Calculated properties

Q: What does HSE06 give for Cd2GaSbS2 (Cmc21)?
A: The calculated band-gap energy is 0.8 eV.

Task: estimate the HSE06 result for TlAgHg2As2Se6 (I-42m).
Answer: calculated band-gap energy 1.7 eV

Q: What does r²SCAN give for Sc2Pt6Ga15 (Cmcm) (no spin)?
A: The calculated band-gap energy is 0.0 eV.

Task: estimate the r2SCAN+rVV10 result for NaSrGe2O6 (#225).
Answer: calculated band-gap energy 0.0 eV